Simulation summary

harmonic transition-state theory on optB88-vdW//rev-vdW-DF2 run on H2_ad → 2 H_ad on Ru(10-15) (remark: the same calculation in rev-vdW-DF2 missed its lab check on barriers; it probably has a faster way to split) finished: 200 °C forward rate constant, log10(k/s⁻¹) = 12.1, 300 °C forward rate constant, log10(k/s⁻¹) = 12.3, 400 °C forward rate constant, log10(k/s⁻¹) = 12.4, log10 of the reverse reaction rate per site in s⁻¹ at unit coverages and 300 °C = 7.0, reactive sticking coefficient at 300 °C (log10) = 0.0
harmonic transition-state theory on r2SCAN+rVV10//rev-vdW-DF2 run on CH3OH* + O* → CH3O* + OH* on Mo(110) (remark: the same calculation in rev-vdW-DF2 missed its lab check on barriers; a lower minimum lies just before the saddle) finished: lg(kf/s⁻¹) at 200 °C, site-normalised, unit coverages = 11.6, lg(kf/s⁻¹) at 300 °C, site-normalised, unit coverages = 11.7, lg(kf/s⁻¹) at 400 °C, site-normalised, unit coverages = 11.7
harmonic transition-state theory on rev-vdW-DF2 run on the reaction tmeda* → CH3N(CH2)CH2CH2N(CH3)CH3* + H* on Si-terminated CoSi2(111), tmeda: tetramethylethylenediamine (remark: this method missed its lab check on barriers) finished: 200 °C forward rate constant, log10(k/s⁻¹) = 1.5, 300 °C forward rate constant, log10(k/s⁻¹) = 3.4, 400 °C forward rate constant, log10(k/s⁻¹) = 4.7, log10 of the reverse reaction rate per site in s⁻¹ at unit coverages and 300 °C = 5.1, reactive sticking coefficient at 300 °C (log10) = -2.3
harmonic transition-state theory on RPBE//rev-vdW-DF2 run on AlH_ads → Al_ads + H_ads on the (111) surface of rhodium (remark: an earlier saddle may be higher) finished: 200 °C forward rate constant, log10(k/s⁻¹) = 10.7, 300 °C forward rate constant, log10(k/s⁻¹) = 11.2, 400 °C forward rate constant, log10(k/s⁻¹) = 11.5, log10 of the reverse reaction rate per site in s⁻¹ at unit coverages and 300 °C = 11.4
harmonic transition-state theory on RPBE//rev-vdW-DF2 run on dissociation of adsorbed SiBr3N(CH3)2 into SiBr2N(CH3)2* and Br* on Si-terminated t-MoSi2(112) (tetragonal) (remark: the reactant is unbound in this method, so this means little) finished: 200 °C forward rate constant, log10(k/s⁻¹) = 5.8, 300 °C forward rate constant, log10(k/s⁻¹) = 7.1, 400 °C forward rate constant, log10(k/s⁻¹) = 7.9
harmonic transition-state theory on RPBE//rev-vdW-DF2 run on the reaction CH3NHCH2CH2* → CH3NHCH2CH* + H* on Ni/Si-terminated NiSi(111) finished: 200 °C forward rate constant, log10(k/s⁻¹) = -3.7, 300 °C forward rate constant, log10(k/s⁻¹) = -0.7, 400 °C forward rate constant, log10(k/s⁻¹) = 1.3, log10 of the reverse reaction rate per site in s⁻¹ at unit coverages and 300 °C = -2.7
harmonic transition-state theory on rev-vdW-DF2 run on reaction Ir(acac)(CO)2* → Ir(CH3C(O)CC(CH3)O)(CO)2* + H* on Ir(111) precovered with 2.5 acac per nm², 1.61 nm² cell, acac: acetylacetonate (remark: this method missed its lab check on clean surfaces' barriers; may be too fast, as any rise to the separated fragments isn't counted) finished: 200 °C forward rate constant, log10(k/s⁻¹) = 4.6, 300 °C forward rate constant, log10(k/s⁻¹) = 5.9, 400 °C forward rate constant, log10(k/s⁻¹) = 6.8, log10 of the reactive uptake coefficient at 300 °C, excluding site blocking by the layer = -1.5
harmonic transition-state theory on r2SCAN+rVV10//rev-vdW-DF2 run on dissociation of adsorbed MoO(OH)Br2 into adsorbed MoOBr2 and OH on the Si-terminated Mo3Si(110) surface (remark: the same calculation in rev-vdW-DF2 missed its lab check on barriers) finished: 200 °C forward rate constant, log10(k/s⁻¹) = 9.1, 300 °C forward rate constant, log10(k/s⁻¹) = 9.8, 400 °C forward rate constant, log10(k/s⁻¹) = 10.4, log10 of the reverse reaction rate per site in s⁻¹ at unit coverages and 300 °C = 8.8
harmonic transition-state theory on RPBE//rev-vdW-DF2 run on the reaction cyclo[CH2CH2CH2CH2CH2CH2]* → cyclo[CH2CH2CH2CH2CH2CH]* + H* on Al-terminated RuAl(100) (remark: the reactant is unbound in this method, so this means little) finished: 200 °C forward rate constant, log10(k/s⁻¹) = -4.1, 300 °C forward rate constant, log10(k/s⁻¹) = -1.3, 400 °C forward rate constant, log10(k/s⁻¹) = 0.7
harmonic transition-state theory on optB88-vdW//rev-vdW-DF2 run on the reaction NH3* + F* → NH2* + HF* on Co(0001) (remark: the same calculation in rev-vdW-DF2 missed its lab check on barriers) finished: lg(kf/s⁻¹) at 200 °C, site-normalised, unit coverages = 4.5, lg(kf/s⁻¹) at 300 °C, site-normalised, unit coverages = 5.8, lg(kf/s⁻¹) at 400 °C, site-normalised, unit coverages = 6.8, log10 of the reverse reaction rate per site in s⁻¹ at unit coverages and 300 °C = 11.3
harmonic transition-state theory on r2SCAN+rVV10//rev-vdW-DF2 run on reaction Al(CH3)(Cp)* → Al(Cp)* + CH3* on Al/Ni-terminated NiAl(110) (remark: the same calculation in rev-vdW-DF2 missed its lab check on barriers) finished: 200 °C forward rate constant, log10(k/s⁻¹) = 9.0, 300 °C forward rate constant, log10(k/s⁻¹) = 9.5, 400 °C forward rate constant, log10(k/s⁻¹) = 9.8, log10 of the reverse reaction rate per site in s⁻¹ at unit coverages and 300 °C = 7.5
harmonic transition-state theory on RPBE//rev-vdW-DF2 run on the reaction CH3C* → CH2C* + H* on Al-terminated Al3Ti(110) finished: 200 °C forward rate constant, log10(k/s⁻¹) = 4.9, 300 °C forward rate constant, log10(k/s⁻¹) = 6.2, 400 °C forward rate constant, log10(k/s⁻¹) = 7.2, log10 of the reverse reaction rate per site in s⁻¹ at unit coverages and 300 °C = 9.4
harmonic transition-state theory on r2SCAN+rVV10//rev-vdW-DF2 run on NH3* + F* → NH2* + HF* on Cu(111) (remark: the same calculation in rev-vdW-DF2 missed its lab check on barriers) finished: lg(kf/s⁻¹) at 200 °C, site-normalised, unit coverages = 3.8, lg(kf/s⁻¹) at 300 °C, site-normalised, unit coverages = 5.2, lg(kf/s⁻¹) at 400 °C, site-normalised, unit coverages = 6.2, log10 of the reverse reaction rate per site in s⁻¹ at unit coverages and 300 °C = 12.3
harmonic transition-state theory on RPBE//rev-vdW-DF2 run on the reaction Ti(NH2)Cl4* → TiCl4* + NH2* on N/Ti-terminated TiN(100) finished: 200 °C forward rate constant, log10(k/s⁻¹) = 1.0, 300 °C forward rate constant, log10(k/s⁻¹) = 3.0, 400 °C forward rate constant, log10(k/s⁻¹) = 4.5, log10 of the reverse reaction rate per site in s⁻¹ at unit coverages and 300 °C = 2.3
harmonic transition-state theory on r2SCAN+rVV10//rev-vdW-DF2 run on dissociation of adsorbed CH3CH into CH3C* and H* on Si-terminated t-WSi2(112) (tetragonal) (remark: the same calculation in rev-vdW-DF2 missed its lab check on barriers; the surface itself rearranges) finished: 200 °C forward rate constant, log10(k/s⁻¹) = 5.2, 300 °C forward rate constant, log10(k/s⁻¹) = 6.6, 400 °C forward rate constant, log10(k/s⁻¹) = 7.6
harmonic transition-state theory on optB88-vdW//rev-vdW-DF2 run on the reaction Ir(CO)3* → Ir(CO)2* + CO* on Si-terminated IrSi(011) (axes b < a < c) (remark: the same calculation in rev-vdW-DF2 missed its lab check on barriers) finished: 200 °C forward rate constant, log10(k/s⁻¹) = 8.3, 300 °C forward rate constant, log10(k/s⁻¹) = 9.2, 400 °C forward rate constant, log10(k/s⁻¹) = 9.8, log10 of the reverse reaction rate per site in s⁻¹ at unit coverages and 300 °C = 3.5
harmonic transition-state theory on optB88-vdW//rev-vdW-DF2 run on cleavage of adsorbed cyclo[CH(SiCl2)CHCHCHCH] into adsorbed cyclopentadienyl and adsorbed SiCl2 on the Si-terminated TaSi2(10-12) surface (remark: the same calculation in rev-vdW-DF2 missed its lab check on barriers; no saddle was found on the path) finished: 200 °C forward rate constant, log10(k/s⁻¹) = 5.7, 300 °C forward rate constant, log10(k/s⁻¹) = 7.3, 400 °C forward rate constant, log10(k/s⁻¹) = 8.5, log10 of the reverse reaction rate per site in s⁻¹ at unit coverages and 300 °C = 9.1
harmonic transition-state theory on rev-vdW-DF2 run on reaction Al(C2H5)2(EtCp)* → Al(C2H5)(EtCp)* + C2H5* on Al/Ir-terminated IrAl(110) (remark: this method missed its lab check on barriers) finished: 200 °C forward rate constant, log10(k/s⁻¹) = 8.4, 300 °C forward rate constant, log10(k/s⁻¹) = 9.3, 400 °C forward rate constant, log10(k/s⁻¹) = 10.0, log10 of the reverse reaction rate per site in s⁻¹ at unit coverages and 300 °C = 6.3, reactive sticking coefficient at 300 °C (log10) = 0.0
harmonic transition-state theory on rev-vdW-DF2 run on reaction Al(CH3CH(CH2)CH3)2Cl* → Al(CH3CH(CH2)CH3)Cl* + CH3CH(CH2)CH3* on Al-terminated θ-CuAl2(001) (remark: this method missed its lab check on barriers) finished: 200 °C forward rate constant, log10(k/s⁻¹) = 6.9, 300 °C forward rate constant, log10(k/s⁻¹) = 7.8, 400 °C forward rate constant, log10(k/s⁻¹) = 8.5, log10 of the reverse reaction rate per site in s⁻¹ at unit coverages and 300 °C = 6.8, reactive sticking coefficient at 300 °C (log10) = 0.0
harmonic transition-state theory on optB88-vdW//rev-vdW-DF2 run on the reaction Ta(NH)Br* → TaBr* + NH* on N-terminated ε-TaN(10-11) (remark: the same calculation in rev-vdW-DF2 missed its lab check on barriers; the saddle has no imaginary mode on a rigid slab) finished: 200 °C forward rate constant, log10(k/s⁻¹) = 4.1, 300 °C forward rate constant, log10(k/s⁻¹) = 5.6, 400 °C forward rate constant, log10(k/s⁻¹) = 6.6, log10 of the reverse reaction rate per site in s⁻¹ at unit coverages and 300 °C = 7.9
harmonic transition-state theory on optB88-vdW//rev-vdW-DF2 run on splitting of chemisorbed Si2Cl6 into adsorbed SiCl2SiCl3 and a chlorine adatom on Si-terminated C54-type TiSi2(111) (remark: the same calculation in rev-vdW-DF2 missed its lab check on barriers) finished: 200 °C forward rate constant, log10(k/s⁻¹) = 7.6, 300 °C forward rate constant, log10(k/s⁻¹) = 8.4, 400 °C forward rate constant, log10(k/s⁻¹) = 9.0, log10 of the reverse reaction rate per site in s⁻¹ at unit coverages and 300 °C = 0.8, reactive sticking coefficient at 300 °C (log10) = -3.4
harmonic transition-state theory on r2SCAN+rVV10//rev-vdW-DF2 run on elementary step *RuF5 + *SiH3 → *RuF4 + *SiH3F on the Ru–Si-terminated RuSi(110) surface (CsCl structure) (remark: the same calculation in rev-vdW-DF2 missed its lab check on barriers; the saddle has no imaginary mode on a rigid slab; further bonds break past the saddle) finished: lg(kf/s⁻¹) at 200 °C, site-normalised, unit coverages = -2.8, lg(kf/s⁻¹) at 300 °C, site-normalised, unit coverages = -0.6, lg(kf/s⁻¹) at 400 °C, site-normalised, unit coverages = 0.9, log10 of the reverse reaction rate per site in s⁻¹ at unit coverages and 300 °C = -6.9
harmonic transition-state theory on rev-vdW-DF2 run on reaction Hf(N(CH3)2)(NH2)* + H* → Hf(NH2)* + HN(CH3)2* on Hf/N-terminated HfN(100) (remark: this method missed its lab check on barriers; the program warned about an electronic state; the saddle is only one stage's, and another may be higher; DFT didn't follow the whole path) finished: lg(kf/s⁻¹) at 200 °C, site-normalised, unit coverages = -15.6, lg(kf/s⁻¹) at 300 °C, site-normalised, unit coverages = -10.5, lg(kf/s⁻¹) at 400 °C, site-normalised, unit coverages = -7.0, log10 of the reverse reaction rate per site in s⁻¹ at unit coverages and 300 °C = 5.9